Simulation summary

the insertion of SiHF into H3Si-Cl / OrbMol (a learned potential, on PBE0 structures) / E_bind of the complex 24.09 kJ/mol / ΔE‡ for insertion 10.97 kJ/mol / overall reaction energy -186.56 kJ/mol